Computed values

gaseous ZrI2 (name: zirconium diiodide) was studied in ωB97X-D3(BJ), where its Zr-I distance (center to ligand) equals 2.679 Å and its I-Zr-I angle equals 154 degrees.